{"formula": "Li4OI2", "case": "sheet", "xc": "PBEsol", "ionization potential (IP) [eV]": 6.0}
{"formula": "SiP", "case": "sheet", "xc": "LAK", "ionization potential (IP) [eV]": 6.2}
{"formula": "Cr2IBr5", "case": "2D form, -1% biaxial strain in its plane", "xc": "PBEsol", "remark": "doubtful", "ionization potential (IP) [eV]": 6.0}
{"formula": "P", "case": "2D form", "xc": "rev-vdW-DF2", "ionization potential (IP) [eV]": 5.3}
{"formula": "In2Ga2SSe3", "case": "2D form, -0.75% biaxial strain in its plane", "xc": "PBEsol", "remark": "doubtful", "ionization potential (IP) [eV]": 6.0}
{"formula": "ZrMo2O8", "case": "sheet", "xc": "PBEsol", "ionization potential (IP) [eV]": 8.8}
{"formula": "HfPtS2Se2", "case": "2D form, +1.6% biaxial strain in its plane", "xc": "SCAN", "remark": "doubtful", "ionization potential (IP) [eV]": 6.1}
{"formula": "Pd2TeSeS2", "case": "2D form, +2% biaxial strain in its plane", "xc": "PBEsol", "remark": "doubtful", "ionization potential (IP) [eV]": 5.3}
{"formula": "ZrSSe", "case": "2D form", "xc": "WC", "ionization potential (IP) [eV]": 5.7}
{"formula": "As4Se3S3", "case": "2D form", "xc": "HSE06@PBE", "remark": "doubtful", "ionization potential (IP) [eV]": 5.8}
{"formula": "Bi2Te2S", "case": "2D form", "xc": "PBE", "ionization potential (IP) [eV]": 5.5}
{"formula": "GeBi2Te4", "case": "2D form, -1.6% biaxial strain in its plane", "xc": "HSE06@PBE", "remark": "doubtful", "ionization potential (IP) [eV]": 5.2}